Computed values

According to HSEsol, CSi₇ (C2/m) has a density of states within about 0.4 eV of the Fermi level of 0.319 states/eV per atom.
According to TM, Hf substituting for Cu (Hf_Cu) in L21 TiCu₂Al (on 1 of 16 sublattice sites) has a density of states within about 0.4 eV of the Fermi level of 0.546 states/eV per atom.
At the HSE06 hybrid DFT level, In substituting for Al (In_Al) (site 1 of 5) in NiAg₄Al₅ (Pm) (on 1 of 20 sublattice sites) shows a density of states within about 0.4 eV of the Fermi level of 0.213 states/eV per atom.
At the r2SCAN+D3(BJ)+SOC level, Se substituting for C in hexagonal WC (P-6m2) (1 in 18) shows a density of states within about 0.4 eV of the Fermi level of 0.117 states/eV per atom.
At the DFT (PBEsol) level, Nb6Mo5Ru (Immm) shows a density of states within about 0.4 eV of the Fermi level of 0.599 states/eV per atom, a shear modulus (Hill average) of 96.99 GPa, a Young's modulus (Hill average) of 256.0 GPa, a Poisson's ratio (Hill average) of 0.320, a longitudinal speed of sound in a polycrystal of 6.125 km/s and a transverse speed of sound in a polycrystal of 3.154 km/s.
At the r2SCAN-L level, BaSi₂ (P6/mmm) shows a density of states within about 0.4 eV of the Fermi level of 0.549 states/eV per atom.
At the DFT (PBEsol) level, a neutral Cu vacancy (site 3 of 3) in Pd4NiCu3 (P4/mmm) (32-atom cell) shows a density of states within about 0.4 eV of the Fermi level of 1.081 states/eV per atom, a spin polarisation near the Fermi level of -31.16 %, a net spin moment of the cell of 6.183 μB and a largest spin moment on one atom of 0.904 μB.
According to BEEF-vdW, a neutral C interstitial (Cᵢ) in Mo₃Ni₂N (P4₁32) (24-atom host supercell) (remark: doubtful: the average over energy may be far from the value at the Fermi level itself, and can even change the other way) has a density of states within about 0.4 eV of the Fermi level of 0.581 states/eV per atom.